DFT results

compound & symmetry & case & method & remark & result \\
\hline
hafnon (hafnium orthosilicate) & - & N at the O position (N_O), net spin 1 μB at charge +4 and 2 μB at charge +3 & hybrid DFT (HSE06) & it has rearranged away from the named sites; the same atoms are lower as another defect; one charge is never the lowest (negative U); the spin is unsure; such energies were too low in their lab check & vertical optical emission energy, conduction band to defect, charge +4 before capture 3.85 eV; vertical photoionisation energy for hole release from charge state +4 3.39 eV \\
bixbyite In2O3 & Ia-3 & N on O's site next to a vacancy of In, on the In site with 6 O neighbours at a mean 2.19 Å, net spin 0 μB at charge +2 and 1 μB at charge +1 & DFT (r2SCAN) & it has rearranged away from the named sites; one charge is never the lowest (negative U); the host also self-traps holes; such energies were too low in their lab check & vertical transition energy for radiative hole capture, initial charge state +1 0.24 eV \\
cubic diamond (carbon) & - & B-vacancy pair (B_C–Vac_C), net spin 0 μB at charge +1 and 1 μB at charge 0 & HISS & such values missed their lab check & vertical optical emission energy, conduction band to defect, charge +1 before capture 5.08 eV; vertical photoionization energy for electron emission from charge state 0 5.30 eV; vertical transition energy for radiative hole capture, initial charge state 0 0.71 eV; vertical photoionisation energy for hole release from charge state +1 0.94 eV \\
beta-silicon nitride & - & Ti-H pair (Ti_Si–H_i), net spin 1 μB at charge 0 and 0 μB at charge -1, in a metastable form at charge 0 & DD-r2SCAN & a lower electronic state was found; such values missed their lab check & vertical optical emission energy, conduction band to defect, charge 0 before capture 0.17 eV; vertical photoionization energy for electron emission from charge state -1 6.35 eV; vertical transition energy for radiative hole capture, initial charge state -1 0.60 eV; vertical photoionisation energy for hole release from charge state 0 6.78 eV \\
cubic boron arsenide & F-43m, no. 216 & Sc at the B position (Sc_B), net spin 1 μB at charge +1 and 0 μB at charge 0 & DFT (r2SCAN) & it has rearranged away from the named sites; one charge would lose its carrier to a band; such energies were too low in their lab check & vertical optical emission energy, conduction band to defect, charge +1 before capture 1.08 eV; vertical photoionisation energy for hole release from charge state +1 0.30 eV \\
monoclinic HfO2 & P21/c & Sc on Hf's site next to interstitial Cu, net spin 0 μB at charge 0 and 1 μB at charge -1, in a metastable form at charge 0 & hybrid DFT (HSE06) & one charge is never the lowest (negative U); the host also self-traps holes; such energies were too low in their lab check & vertical transition energy for radiative hole capture, initial charge state -1 3.91 eV \\
cubic yttria & - & Bi at the Y position (Bi_Y), on the Y site with 6 O neighbours at a mean 2.28 Å, net spin 1 μB at charge +1 and 0 μB at charge 0 & DFT (r2SCAN) & one charge is never the lowest (negative U); such energies were too low in their lab check & vertical optical emission energy, conduction band to defect, charge +1 before capture 2.69 eV; vertical photoionization energy for electron emission from charge state 0 4.52 eV \\
C-type scandia & - & Sc vacancy defect (Vac_Sc), on the Sc site with 6 O neighbours at a mean 2.12 Å, net spin 1 μB at charge 0 and 0 μB at charge -1 & DD-r2SCAN & one charge is never the lowest (negative U); such values missed their lab check & vertical optical emission energy, conduction band to defect, charge 0 before capture 2.57 eV; vertical photoionization energy for electron emission from charge state -1 5.78 eV; vertical transition energy for radiative hole capture, initial charge state -1 0.93 eV; vertical photoionisation energy for hole release from charge state 0 4.14 eV \\
alpha-aluminum oxide & - & interstitial Ta (Ta_i), net spin 1 μB at charge +2 and 2 μB at charge +1 & hybrid DFT (HSE06) & one charge is never the lowest (negative U); such energies were too low in their lab check & vertical optical emission energy, conduction band to defect, charge +2 before capture 1.80 eV; vertical photoionization energy for electron emission from charge state +1 3.99 eV; vertical transition energy for radiative hole capture, initial charge state +1 4.12 eV; vertical photoionisation energy for hole release from charge state +2 6.32 eV \\
4H-silicon carbide & P63mc, no. 186 & P-vacancy pair (P_Si–Vac_Si), on the hexagonal site of Si and the quasi-cubic site of Si, net spin 3 μB at charge 0 and 2 μB at charge -1, in a metastable form at charge 0 & DFT (r2SCAN) & such energies were too low in their lab check & vertical optical emission energy, conduction band to defect, charge 0 before capture 1.02 eV; vertical photoionization energy for electron emission from charge state -1 1.55 eV; vertical transition energy for radiative hole capture, initial charge state -1 1.05 eV; vertical photoionisation energy for hole release from charge state 0 1.59 eV \\
anatase TiO2 & I41/amd & N on O's site, net spin 1 μB at charge 0 and 0 μB at charge -1 & hybrid DFT (HSE06) & one charge is never the lowest (negative U); the host also self-traps holes; such energies were too low in their lab check & vertical transition energy for radiative hole capture, initial charge state -1 0.58 eV; vertical photoionisation energy for hole release from charge state 0 2.88 eV \\
cubic gallium antimonide & - & Cu at the Ga position (Cu_Ga), net spin 1 μB at charge -1 and 0 μB at charge -2 & DD-r2SCAN & depends on the cell's size; such values missed their lab check & vertical optical emission energy, conduction band to defect, charge -1 before capture 0.40 eV; vertical photoionization energy for electron emission from charge state -2 0.46 eV; vertical transition energy for radiative hole capture, initial charge state -2 0.25 eV; vertical photoionisation energy for hole release from charge state -1 0.31 eV \\
m-zirconium dioxide & - & N at the O position (N_O), on the O site with 3 Zr neighbours at a mean 2.09 Å, net spin 0 μB at charge +3 and 1 μB at charge +2, in a metastable form at charge +3 & hybrid DFT (HSE06) & one charge is never the lowest (negative U); a lower electronic state was found; such energies were too low in their lab check & vertical optical emission energy, conduction band to defect, charge +3 before capture 3.15 eV \\
diamond cubic silicon & Fd-3m, no. 227 & As-Cl pair (As_Si–Cl_i), net spin 1 μB at charge +1 and 0 μB at charge 0, in a metastable form at charge 0 & hybrid DFT (HSE06) & one charge is never the lowest (negative U); such energies were too low in their lab check & vertical optical emission energy, conduction band to defect, charge +1 before capture 0.14 eV; vertical photoionization energy for electron emission from charge state 0 0.64 eV; vertical transition energy for radiative hole capture, initial charge state 0 0.50 eV; vertical photoionisation energy for hole release from charge state +1 1.01 eV \\
zinc-blende GaAs & F-43m & Ir on Ga's site, net spin 1 μB at charge +1 and 2 μB at charge 0 & HISS & the spin is unsure; such values missed their lab check & vertical optical emission energy, conduction band to defect, charge +1 before capture 1.01 eV; vertical photoionization energy for electron emission from charge state 0 1.35 eV; vertical transition energy for radiative hole capture, initial charge state 0 0.37 eV; vertical photoionisation energy for hole release from charge state +1 0.71 eV \\
w-aluminum nitride & - & antisite Al on the N sublattice (Al_N), net spin 3 μB at charge +1 and 2 μB at charge 0 & DFT (r2SCAN) & such energies were too low in their lab check & vertical optical emission energy, conduction band to defect, charge +1 before capture 1.19 eV; vertical photoionization energy for electron emission from charge state 0 2.73 eV; vertical transition energy for radiative hole capture, initial charge state 0 2.18 eV; vertical photoionisation energy for hole release from charge state +1 3.72 eV \\